formula  space group  case  method  remark  result
In$_{2}$Cu$_{3}$ScO$_{6}$  C2/m, no. 12  -  r2SCAN meta-GGA  -  computed band gap 1.4 eV
NaMoCs$_{2}$F$_{6}$  Fm$\bar{3}$m, no. 225  -  r2SCAN meta-GGA  -  lowest zone-center optical phonon frequency (negative if imaginary) 75.57 cm-1
Al$_{3}$Ta$_{3}$C$_{5}$  P6$_{3}$/mmc, no. 194  -  SevenNet-l3i5 (machine-learned potential)  -  second-order elastic constant C$_{44}$ 88.07 GPa; Poisson's ratio (Voigt–Reuss–Hill average) 0.325; longitudinal sound speed in the polycrystalline material 5.900 km s⁻¹; isotropic aggregate V$_{S}$ 3.002 km s⁻¹; elastic Debye temperature θ$_{D}$ 446.4 K
PbSrCrBiSe6  F-43m  -  r2SCAN meta-GGA  -  total magnetic moment per atom 0.3 μB per atom
ordered CoGe$_{0.125}$Si$_{0.875}$  R3, no. 146  strained +1.8% in shear between [0001] and [1$\bar{1}$00]  GGA-PBEsol  -  strain energy per atom 1.291 meV per atom; stress in shear 2.151 GPa
Pt$_{3}$CoGeSi$_{3}$  Pm, no. 6  -  PET-OMat-S (machine-learned potential)  without LO-TO splitting  highest optical phonon frequency at Γ 422 cm-1
ZnCa$_{5}$O$_{6}$  P$\bar{6}$m2, no. 187  (0001) in-plane biaxial strain of +3%  PET-OMat-S (machine-learned potential)  -  V/N 17 Å³/atom
VMn$_{3}$O$_{4}$F$_{3}$  R3, no. 146  -  PBE+U  -  total magnetic moment per atom 0.0 μB per atom